First-principles data

With r2SCAN, we obtain for the (101) surface of Ca5Zn4Ga [P4/mmm] (10.6 Å film) a density of states within about 0.2 eV of the Fermi level of 0.510 states/eV per atom.
Calculations on a substitutional carbon impurity at the nitrogen site (site 3 of 4) in Al3Sc5N8 [R-3m] (12.5% C) with r2SCAN+D3(BJ)-ATM yield a calculated gap between filled and empty levels of 0.000 eV.
Calculations on the (110) face of ZnRhZrMg [F-43m] (6.8 Å film) with r2SCAN-L yield a work function of 3.86 eV.
Calculations on a substitutional silver impurity at the indium site (9-fold site) in In3Sr2 [C2/m] (1 in 18) with HSE06 yield a density of states within about 0.4 eV of the Fermi level of 0.580 states/eV per atom.
Calculations on a substitutional tungsten impurity at the molybdenum site (site 2 of 6) in Mo6Nb2C3N5 [P3m1] (16.7% W) with LDA yield a density of states within about 0.4 eV of the Fermi level of 0.327 states/eV per atom.
Calculations on a neutral Sc-on-Sb antisite in Sc3C2Sb [P63/mmc] (36-atom cell, from the pure elements) with PBEsol yield a formation energy of 1.05 eV.
Calculations on a (100)-cut slab of WHfSi (about 10 Å thick, with Zr for the outermost Hf) with r2SCAN yield a work function of 3.16 eV.
With PBEsol, we obtain for Au2Pd3Ca [R-3m] (remark: without LO-TO splitting) a highest zone-center phonon frequency of 234 cm-1.
Calculations on Fe3Ni5 [Cmmm] with PBEsol yield a volume of 10.7 Å³/atom.
Calculations on the (001) face of aluminium [P4_132] (8.7 Å film) with r2SCAN yield a density of states within about 0.2 eV of the Fermi level of 0.365 states/eV per atom.
With HSE06, we obtain for a neutral palladium antisite on the rhodium site (next to 2 Pd and 10 Rh) in PdRh8 [I4/mmm] (27-atom cell, Rh-rich) (remark: doubtful: it includes the strain energy of another functional's geometry) a formation energy of -0.11 eV.
With HSE06, we obtain for the (0001) surface of YLuO3 [R-3] (14.9 Å film) an electron affinity of 0.87 eV.